Simulation summary

When a single Mo adatom at a B step (with a triangular microfacet) of fcc Co(111) is calculated with RPBE (remark: the same calculation in r2SCAN+rVV10 missed its lab check on barriers; the adatom is metastable, as it's lower once it enters or rearranges the surface; functionals disagree on its spin), the Ea for hopping on the upper terrace is 0.331 eV, the step-edge diffusion barrier (hopping along the step's foot) is 0.048 eV, the activation energy for hopping down over the step edge, starting at the upper edge is 0.781 eV, the Ehrlich-Schwoebel (ES) barrier, hopping mechanism, as descent saddle minus terrace saddle is 0.639 eV, the exchange barrier for interlayer transport down the step, measured from the upper-edge site is 0.097 eV and the Schwoebel barrier for exchange at the step edge (descent saddle less terrace saddle) is -0.044 eV.

We ran r2SCAN+rVV10 on a single Co adatom at an A step (with a square microfacet) of Au(111) (remark: this method missed its lab check on barriers) and found that its Ea for hopping on the upper terrace is 0.098 eV, its step-edge diffusion barrier (hopping along the step's foot) is 0.615 eV, its activation energy for hopping down over the step edge, starting at the upper edge is 0.439 eV, its Ehrlich-Schwoebel (ES) barrier, hopping mechanism, as descent saddle minus terrace saddle is 0.286 eV, its exchange barrier for interlayer transport down the step, measured from the upper-edge site is 0.080 eV and its Schwoebel barrier for exchange at the step edge (descent saddle less terrace saddle) is -0.073 eV.

We ran RPBE on one Zr adatom at the triangular-microfaceted B step of the Hf(0001) surface (remark: the same calculation in r2SCAN+rVV10 missed its lab check on barriers) and found that its Ea for hopping on the upper terrace is 0.048 eV, its step-edge diffusion barrier (hopping along the step's foot) is 0.089 eV, its Ehrlich-Schwoebel (ES) barrier, hopping mechanism, as descent saddle minus terrace saddle is 1.361 eV and its Schwoebel barrier for exchange at the step edge (descent saddle less terrace saddle) is 0.110 eV.

We ran RPBE on an isolated Al adatom at the A step of stepped Rh(111) (square microfacet) (remark: the same calculation in r2SCAN+rVV10 missed its lab check on barriers) and found that its Ea for hopping on the upper terrace is 0.183 eV, its step-edge diffusion barrier (hopping along the step's foot) is 0.576 eV, its activation energy for hopping down over the step edge, starting at the upper edge is 0.419 eV, its Ehrlich-Schwoebel (ES) barrier, hopping mechanism, as descent saddle minus terrace saddle is 0.355 eV, its exchange barrier for interlayer transport down the step, measured from the upper-edge site is 0.343 eV and its Schwoebel barrier for exchange at the step edge (descent saddle less terrace saddle) is 0.279 eV.

When one Au adatom at the triangular-microfaceted B step of the Pd(111) surface is calculated with PBEsol (remark: the same calculation in r2SCAN+rVV10 missed its lab check on barriers; the program warned about an electronic state), the Ea for hopping on the upper terrace is 0.121 eV, the step-edge diffusion barrier (hopping along the step's foot) is 0.517 eV, the activation energy for hopping down over the step edge, starting at the upper edge is 0.523 eV, the Ehrlich-Schwoebel (ES) barrier, hopping mechanism, as descent saddle minus terrace saddle is 0.359 eV, the exchange barrier for interlayer transport down the step, measured from the upper-edge site is 0.432 eV and the Schwoebel barrier for exchange at the step edge (descent saddle less terrace saddle) is 0.268 eV.

We ran RPBE on a single Ru adatom at a close-packed step on vicinal V(110) (remark: the same calculation in r2SCAN+rVV10 missed its lab check on barriers) and found that its Ea for hopping on the upper terrace is 0.327 eV, its step-edge diffusion barrier (hopping along the step's foot) is 0.361 eV, its Ehrlich-Schwoebel (ES) barrier, hopping mechanism, as descent saddle minus terrace saddle is 1.358 eV and its Schwoebel barrier for exchange at the step edge (descent saddle less terrace saddle) is 0.171 eV.